Calculated properties

1. Mo$_{3}$Ge$_{2}$N$_{2}$ (Pbcm, No. 57): r2SCAN calculated density 8.43 g cm⁻³, cohesive energy 4.94 eV/atom, N(E$_{F}$) 0.554 per eV per atom
2. TlCuMgCdS$_{4}$ (I$\bar{4}$, No. 82): DD-r²SCANH with spin-orbit coupling calculated bandgap 1.14 eV
3. NdCoGa (Pnma, No. 62): r2SCAN E$_{f}$ -0.39 eV/atom
4. copper(I) phosphate (P$\bar{3}$m1, No. 164): r²SCAN+rVV10 calculated density 5.36 g cm⁻³, decomposition energy (negative if stable) 104 meV atom⁻¹, cohesive energy 4.70 eV/atom